Computed values

Within r²SCAN, SrPt₂Ge₂ (space group P4/nmm, no. 129) is found to have a magnetic moment of 0.0 μB per atom.

Na2SrTa2O7 (space group I4/mmm) was studied in PBE0, where its magnetic moment equals 0.0 μB per atom.

Within r²SCAN+rVV10, Cs₃LiAuI₅ (space group Cm, no. 8) is found to have a magnetic moment of 0.0 μB per atom.

Within r²SCAN+rVV10, LiBi₂InTe₄ (space group R3̄m, no. 166) is found to have a magnetic moment of 0.0 μB per atom.

Na₁₁Ni₄Ga₂Al (space group P4̄m2, no. 115) was studied in r²SCAN+rVV10, where its magnetic moment equals 0.0 μB per atom.

Within r²SCAN, TiNbMoB₂ (space group Pmc2₁, no. 26) is found to have a magnetic moment of 0.0 μB per atom.

RbMgPSe₄ (space group I222, no. 23) was studied in r²SCAN+rVV10, where its magnetic moment equals 0.0 μB per atom.

Within r²SCAN, Pb₄ZnTe₅ (space group P3m1, no. 156) is found to have a magnetic moment of 0.0 μB per atom.

PbP2O6 (space group P21/c) was studied in r²SCAN, where its magnetic moment equals 0.0 μB per atom.

goethite (iron oxyhydroxide) was studied in r²SCAN, where its magnetic moment equals 0.0 μB per atom.

Na2TiO3 (space group C2/m) was studied in HSE06, where its magnetic moment equals 0.0 μB per atom.

Within PBE, RhHg₂ (space group P4/mmm, no. 123) is found to have a magnetic moment of 0.0 μB per atom.

Sc₂TcAu (space group P4/mmm, no. 123) was studied in r²SCAN, where its magnetic moment equals 0.0 μB per atom.

potassium disilicate (K₂Si₂O₅) (space group R32, no. 155) was studied in r²SCAN, where its magnetic moment equals 0.0 μB per atom.

InCrO₃ (space group R3̄, no. 148) was studied in r²SCAN+U+rVV10 (remark: the magnetic order is undecided), where its magnetic moment equals 0.6 μB per atom.

CdNiF₆ (space group R3̄, no. 148) was studied in r²SCAN+U, where its magnetic moment equals 0.0 μB per atom.

NaMn₂SbSe (space group I4mm, no. 107) was studied in r²SCAN, where its magnetic moment equals 0.0 μB per atom.

Within r²SCAN, PbNb₂S₄ (space group R3̄m, no. 166) is found to have a magnetic moment of 0.0 μB per atom.

Within r²SCAN, SrMg₃Sb₂H₂ (space group P3̄m1, no. 164) is found to have a magnetic moment of 0.0 μB per atom.

iodine pentoxide (I₂O₅) (space group Pbcn, no. 60) was studied in r²SCAN+D4, where its magnetic moment equals 0.0 μB per atom.

Within r²SCAN, ScHfGaGe₃ (space group Amm2, no. 38) is found to have a magnetic moment of 0.0 μB per atom.

Within r²SCAN, Nb6AlTe (space group P4/nmm) is found to have a magnetic moment of 0.0 μB per atom.

Within HSE06+D3, ZrPo₃Cl₆ (space group P2, no. 3) is found to have a magnetic moment of 0.0 μB per atom.

Within r²SCAN, BaMgTi₂O₆ (space group R3, no. 146) is found to have a magnetic moment of 0.0 μB per atom.